formula, system, method, remark, result
clean (0001) facet of Ru, "reaction HfCp(NMe2)3 → C11H22HfN3* + H* (by C-H scission; HfCp(NMe2)3 = (cyclopentadienyl)tris(dimethylamido)hafnium) at a full inhibitor layer of butanoic acid (bound by nPrCOOH → C4H7O2* + ½ H2; 6.3 per nm²), less one molecule per cell,, supercell area 1.57 nm², p_gas = 10 Pa", transition-state theory on optB88-vdW//r2SCAN+rVV10, "not checked against measurements; from a constrained structure, not a true saddle; with estimated vibrations", "Arrhenius Ea of the reaction from the adsorbed state at 250 °C 5.29 eV; lg(k/s⁻¹) for the reaction starting from the adsorbed state, 250 °C -42.6; log10 of the reaction probability at 250 °C -54.8"
"amorphous SiO2 with a methylated surface, used as a model of SiOCH, having 2.8 Si-CH3 and 1.4 OH per square nanometer", "reaction O-H* + SiH3Me → O-SiH2Me* + H2 (SiH3Me = methylsilane), supercell area 1.45 nm², p_gas = 10 Pa", transition-state theory on r2SCAN+rVV10, this method missed its lab check on sticking probabilities; one patch of a glass that a learned potential made; the slab may have a lower form, "Arrhenius Ea of the reaction from the adsorbed state at 250 °C 1.49 eV; log10(ν / s⁻¹) of the reaction out of the adsorbed state at 250 °C 11.3; lg(k/s⁻¹) for the reaction starting from the adsorbed state, 250 °C -3.0; log10 of the reverse rate constant in s⁻¹ at 250 °C -12.9; log10 of the reaction probability at 250 °C -15.2"
amorphous Si3N4 with surface densities of 4.3 NH2 and 4.3 NH per nm², "reaction C5HF6O2* + H2O → Hhfac + OH* at a full inhibitor layer of hexafluoroacetylacetone (enol) (bound by Hhfac + NH2* → C5HO2F6* + NH3; 1.7 per nm²), supercell area 1.16 nm², p_gas = 10 Pa", transition-state theory on HSE06-D3(BJ)//r2SCAN+rVV10, r2SCAN+rVV10 missed its lab check on layers' densities and losses; its edge-sharing tetrahedra may be unusually reactive; one patch of a glass that a learned potential made; the slab has a lower form, "Arrhenius Ea of the reaction from the adsorbed state at 250 °C 1.16 eV; lg(k/s⁻¹) for the reaction starting from the adsorbed state, 250 °C -0.7; log10 of the reverse rate constant in s⁻¹ at 250 °C -3.1; Ea for desorption of the gaseous product (Arrhenius, 250 °C) 0.66 eV; log10 of the first-order rate constant for desorption of the gaseous product in s⁻¹ at 250 °C 10.9; log10 of the reaction probability at 250 °C -14.1"
clean (110) facet of W, "reaction Hf(MeCp)2Me(OMe) → C14H19HfO* + H* (by C-H scission; Hf(MeCp)2Me(OMe) = methoxo(methyl)bis(methylcyclopentadienyl)hafnium) at a full inhibitor layer of acetylacetone (enol) (bound by Hacac → C5H7O2* + ½ H2; 2.7 per nm²), supercell area 1.48 nm², p_gas = 10 Pa", transition-state theory on r2SCAN+rVV10, not checked against measurements; an unconfirmed saddle; with estimated vibrations, "Arrhenius Ea of the reaction from the adsorbed state at 250 °C 1.53 eV; log10(ν / s⁻¹) of the reaction out of the adsorbed state at 250 °C 10.7; lg(k/s⁻¹) for the reaction starting from the adsorbed state, 250 °C -4.1; log10 of the reverse rate constant in s⁻¹ at 250 °C 4.2; log10 of the reaction probability at 250 °C -16.0"
amorphous Al2O3 with 7.2 OH per nm², "reaction O-H* + MoO2Cl2 → O-MoO2Cl* + HCl at a full inhibitor layer of trichloro(propyl)silane (bound by Si(nPr)Cl3 + H* → SiC3H7Cl2* + HCl; 2.7 per nm²), 1.11 nm² cell, gas at 10 Pa", transition-state theory on HSE06-D3(BJ)//r2SCAN+rVV10, "not checked against measurements; from a constrained structure, not a true saddle; one patch of a glass that a learned potential made; the slab has a lower form; with estimated vibrations", "Arrhenius Ea of the reaction from the adsorbed state at 400 °C 1.12 eV; lg(k/s⁻¹) for the reaction starting from the adsorbed state, 400 °C 3.1; log10 of the reaction probability at 400 °C -7.8"
clean (111) facet of Cu, "reaction MoCl5 → MoCl4* + Cl* at a full inhibitor layer of acetic acid (bound by AcOH → C2H3O2* + ½ H2; 6.7 per nm²), supercell area 1.48 nm², p_gas = 10 Pa", transition-state theory on rev-vdW-DF2//r2SCAN+rVV10, "not checked against measurements; the adsorbed precursor is ionized, so this holds only at about one per cell; the inhibitors move aside, over an unknown barrier; with estimated vibrations", "Arrhenius Ea of the reaction from the adsorbed state at 400 °C 1.44 eV; lg(k/s⁻¹) for the reaction starting from the adsorbed state, 400 °C 1.6; log10(r_fwd / s⁻¹) per site at 400 °C, reverse reaction neglected -4.9"
amorphous HfO2 with 6.7×10¹⁴ OH/cm², "reaction [C6H5N]H* + Hf(NMe2)4 → [C6H5N]Hf(NMe2)3* + HNMe2 (Hf(NMe2)4 = tetrakis(dimethylamido)hafnium) at a full inhibitor layer of aniline (bound by aniline + OH* → C6H6N* + H2O; 4.2 per nm²), supercell area 1.19 nm², p_gas = 10 Pa", transition-state theory on rev-vdW-DF2//r2SCAN+rVV10, not checked against measurements; a higher saddle may lie on the way; an unconfirmed saddle; one patch of a glass that a learned potential made; with estimated vibrations, "Arrhenius Ea of the reaction from the adsorbed state at 250 °C 1.77 eV; lg(k/s⁻¹) for the reaction starting from the adsorbed state, 250 °C -8.0; log10 of the reaction probability at 250 °C -22.1"
clean TiN (100) facet, "reaction [C2H5O]* + Ru(EtCp)2 → EtCp* + [C2H5O]Ru(EtCp) (Ru(EtCp)2 = bis(ethylcyclopentadienyl)ruthenium) at a full inhibitor layer of ethanol (bound by EtOH → C2H5O* + ½ H2; 6.7 per nm²), less one molecule per cell,, supercell area 1.78 nm², p_gas = 10 Pa", transition-state theory on optB88-vdW//r2SCAN+rVV10, "not checked against measurements; a lower path may exist; from a constrained structure, not a true saddle; its electronic state is in doubt; with estimated vibrations", "Arrhenius Ea of the reaction from the adsorbed state at 250 °C 5.98 eV; lg(k/s⁻¹) for the reaction starting from the adsorbed state, 250 °C -44.1"